DFT results

formula	case	functional	remark	result
clean W(110) surface	reaction Hf(NO3)4 → HfN4O12* (with its ring open) at a full inhibitor layer of aniline (bound by aniline → C6H6N* + ½ H2; 2.0 per nm²), cell footprint 1.48 nm²	rev-vdW-DF2//r2SCAN+rVV10	not checked against measurements; other bonds change too	ΔE<sub>r</sub> for forming the adsorbed products from the non-interacting reactants -9.54 eV
clean Mo(110) surface	reaction Mo(CO)6 → Mo(CO)5* + CO* at a full inhibitor layer of C6H6 (bound by C6H6 → C6H5* + ½ H2; 2.6 per nm²), less one molecule per cell,, cell footprint 1.54 nm²	optB88-vdW//r2SCAN+rVV10	not checked against measurements	ΔE<sub>r</sub> for forming the adsorbed products from the non-interacting reactants -4.03 eV
otherwise hydrogen-covered silicon (001)-(2×1) surface	reaction SiH2Cl* + H* → SiH2* + HCl(g) (elimination from an adsorbed fragment; the group's Cl leaves with the other site's H) at the two atoms of one dimer (Ge-SiH2Cl and Ge-H), cell cross-section 2.36 nm² parallel to the surface	HSE06-D3(BJ)//r2SCAN+rVV10	not checked against measurements; the path's product lies well above the lowest	net reaction energy to the desorbed, separated products 2.78 eV; ΔE(ads. products), pre-desorption reaction energy 2.48 eV; E<sub>des</sub> of the gaseous product 0.30 eV
the reaction Ti(NH3)Br4* → Ti(NH2)Br4* + H* on N/Ti-terminated TiN(100)	-	optB88-vdW//rev-vdW-DF2	this method puts whole depositions too far uphill	reaction energy with each species adsorbed separately 0.75 eV